* CdGeO4Zn [No. 8], neutral F at an interstitial site, 28-atom cell: r²SCAN largest displacement of a host atom 0.190 Å
* CsNa2P [Pmmn], neutral H interstitial, 32-atom cell: r²SCAN largest displacement of a host atom 0.196 Å
* CdO [P63mc], neutral Cd interstitial, 32-atom cell: r²SCAN largest displacement of a host atom 1.196 Å
* In4SSe3 [No. 25], neutral Li at an interstitial site, 32-atom cell: r²SCAN+D3(BJ) largest displacement of a host atom 0.190 Å
* CGeSiSn [No. 6], neutral C vacancy (next to 1 Si), 32-atom cell: r²SCAN largest displacement of a host atom 0.359 Å
* Co3RhSb12 [No. 148], neutral Co-on-Sb antisite defect (next to 2 Co), 32-atom cell: r²SCAN largest displacement of a host atom 0.295 Å
* AlFe8 [No. 139], neutral O at an interstitial site, 27-atom cell: r²SCAN largest displacement of a host atom 0.418 Å
* K2SnSe3 [P-1], neutral Se interstitial, 36-atom cell: HSE06 largest displacement of a host atom 0.756 Å
* GaAl5P3As3 [Pm], neutral H interstitial, 24-atom cell: r²SCAN largest displacement of a host atom 0.514 Å
* La2Ir3RhGe4 [P-4m2], neutral H interstitial, 30-atom cell: r²SCAN largest displacement of a host atom 0.064 Å
* BeCrS7Y3 [No. 173], neutral S vacancy (site 3 of 3), 24-atom cell: r²SCAN (remark: not the ground state) largest displacement of a host atom 0.576 Å
* S6Se2Sn3Ti [No. 164], neutral native Ti interstitial, 36-atom cell: rVV10 largest displacement of a host atom 0.408 Å
* Al2CaSe4 [No. 66], neutral native Al interstitial, 28-atom cell: r²SCAN largest displacement of a host atom 0.078 Å
* AgZn5 [No. 189], neutral B at an interstitial site, 36-atom cell: r²SCAN largest displacement of a host atom 0.294 Å
* AlAu3Sr2Zn4 [No. 115], neutral native Au interstitial, 30-atom cell: r²SCAN largest displacement of a host atom 2.052 Å
* AlSe8V4 [No. 216], neutral B at an interstitial site, 26-atom cell: r²SCAN (remark: doubtful) largest displacement of a host atom 0.141 Å